First-principles data

At the MS2 level, HfO2 (Pa-3) (lattice parameters set to PtO2 values) shows an electron effective mass of 0.57 m_e.
At the DFT (LDA) level, BiTaNa2O6 (R3) shows an electron effective mass of 0.55 m_e.
According to r²SCAN+D3(BJ), C14H12O8S4 (P-1) (remark: doubtful: the result may have an error that comes from the set-up or the analysis) has an electron effective mass of 3.14 m_e.
At the HSE06+D3(BJ) level, C4H9N7 (P21/m) (at 4 GPa) (remark: doubtful) shows an electron effective mass of 2.73 m_e.
At the DFT (r2SCAN) level, Al2WO6 (P-31m) shows an electron effective mass of 1.73 m_e.
According to DFT (r2SCAN), Be2Cd3STe4 (Cm) has an electron effective mass of 0.17 m_e.
At the GLLB-SC level, GaAlP2 (P3m1) (+2% biaxial strain in the (0001) plane, other dimensions held) shows an electron effective mass of 0.17 m_e.
According to DFT (r2SCAN), Li7NbO6 (R3) has an electron effective mass of 2.79 m_e.
According to hybrid DFT (HSE06), B4 MgSe (-2.25% axial strain along [11-20] at fixed cross-section) has an electron effective mass of 0.21 m_e.
According to LAK, C7H8N4Te (P21) ((010) biaxial strain, ε = -2%) (remark: doubtful) has an electron effective mass of 4.59 m_e.
According to DFT (LDA), SiBiSe3 (R-3) has an electron effective mass of 0.12 m_e.
At the hybrid DFT (HSE06) level, SnBeLi2Se4 (I-4) shows an electron effective mass of 0.33 m_e.